DFT results

PhSH adsorbed on α-cristobalite SiO2(101) with 4.9 single silanols per nm², adsorbed without dissociation, 0.61/nm²
functional: HSE06-D3//r²SCAN+rVV10
remark: the same calculation in r2SCAN+rVV10 missed its lab check
energy of adsorption, negative when adsorption is favorable: -0.82 eV